Task: estimate the GAM result for RuPd₂NiGe₂ (P4̄m2, no. 115).
Answer: electronic density of states near the Fermi level (within about 0.2 eV) 0.871 states/eV per atom

Task: estimate the HSEsol result for TaCuGeSi (P4/nmm, no. 129).
Answer: lowest ω_opt(Γ) (< 0 if imaginary) 90.86 1/cm